Calculated properties

r2SCAN meta-GGA predicts that Cd(CN)2 in P-43m has a magnetic moment of 0.00 μB/atom. r²SCAN+U predicts that hexagonal WCl₃ in #193 has a magnetic moment of 0.00 μB/atom. r²SCAN+U+rVV10 gives tetragonal CsMo₂I₂Br₅ in #141 a magnetic moment of 0.00 μB/atom. r2SCAN meta-GGA predicts that hexagonal Tl₃Mo₃SbSe₃ in #176 has a magnetic moment of 0.00 μB/atom. r2SCAN meta-GGA predicts that SnP2S6 in R3 has a magnetic moment of 0.00 μB/atom. r2SCAN meta-GGA predicts that rhombohedral Ba₃NiPuO₆ in #167 (remark: the magnetic order is undecided) has a magnetic moment of 0.55 μB/atom. r²SCAN+rVV10 gives LiNdS2 in R-3m (remark: 4f moments left out) a magnetic moment of 0.00 μB/atom. r²SCAN+D4 predicts that monoclinic PtAu₂Cl₄ in #12 has a magnetic moment of 0.00 μB/atom. r2SCAN meta-GGA predicts that cubic Y₂AgAu in #225 has a magnetic moment of 0.00 μB/atom. r2SCAN meta-GGA gives monoclinic Rb₂TlInH₄ in #12 a magnetic moment of 0.00 μB/atom. r²SCAN+U predicts that CsMnCl4 in P4/mmm has a magnetic moment of 0.67 μB/atom. DFT (PBE) predicts that monoclinic Na₂NiO₃ in #12 has a magnetic moment of 0.00 μB/atom. HSE06 hybrid DFT gives orthorhombic NaSi₂N₃ in #36 a magnetic moment of 0.00 μB/atom. r2SCAN meta-GGA gives hexagonal W₃Ir₂B₁₃ in #187 a magnetic moment of 0.00 μB/atom. r2SCAN meta-GGA gives hexagonal Lu₃Pt₂CuIn₃ in #189 a magnetic moment of 0.00 μB/atom. DFT (PBE) gives rhombohedral RbLaS₂ in #166 a magnetic moment of 0.00 μB/atom. DFT (PBE) predicts that orthorhombic Ca₂LaAl₃ in #63 has a magnetic moment of 0.00 μB/atom. r2SCAN meta-GGA predicts that rhombohedral Zn₂VMoO₆ in #146 has a magnetic moment of 0.30 μB/atom. r²SCAN+U+rVV10 gives orthorhombic CoF₂·2H₂O in #44 a magnetic moment of 0.00 μB/atom. r²SCAN+rVV10 gives Tl2ZrSe3 in P21/m a magnetic moment of 0.00 μB/atom. DFT (PBE) predicts that CsCl-type YbIr has a magnetic moment of 0.26 μB/atom. r2SCAN meta-GGA predicts that rhombohedral AgNbO₃ in #148 has a magnetic moment of 0.00 μB/atom. r2SCAN meta-GGA predicts that rhombohedral MgW₃H₅ in #160 has a magnetic moment of 0.00 μB/atom. r2SCAN meta-GGA predicts that NaMgF3 in P213 has a magnetic moment of 0.00 μB/atom.